When RbAlPH (P6_3mc, hexagonal) (+3% biaxial strain in the (0001) plane) is calculated with PET-OMAD-S (machine-learned potential), the strain energy Es is 11.46 meV/atom and the avg. in-plane stress (+ = tension) is 2.787 GPa.